DFT results

monoclinic Ag2Au2Zn (C2/c, no. 15) by r²SCAN → mean Bader charge (Ag) 0.11 e, mean Bader charge (Au) -0.39 e, mean Bader charge (Zn) 0.56 e